Calculated properties

r2SCAN meta-GGA run on ZrB₂ [P6/mmm, hexagonal], Geᵢ diffusion (remark: not checked against measurements; may not be converged with the cell's size) finished: transition-state solution energy of Ge, highest saddle, vs. elemental bulk Ge = 13.43 eV